DFT results

[PET-MAD-S 1.6+D3(BJ) (machine-learned potential)] Sb4SSeTe4 (Cm) (remark: without LO-TO splitting): highest optical phonon frequency at Γ = 229 cm-1
[LDA] ordered GaTe₀.₅Se₀.₅ (P6₃mc): E_f = -0.40 eV per atom